A Ga atom (bonded to 4 O; 1.93 Å from the defect) at an O vacancy (charge +2; the missing O was bonded to 1 In, 2 Ga and 1 Zn; nearest metals Ga at 1.9 Å, Zn at 2.2 Å, In at 2.3 Å, Ga at 2.4 Å and Ga at 3.5 Å) in amorphous In-Ga-Zn oxide (In:Ga:Zn = 1:4:1) was studied in r2SCAN (remark: such values missed their lab check; a learned potential made the glass; includes a lasting rearrangement of the glass), where its C_Q(⁷¹Ga) equals -16.5 MHz and its asymmetry parameter of the nuclear quadrupole interaction equals 0.29.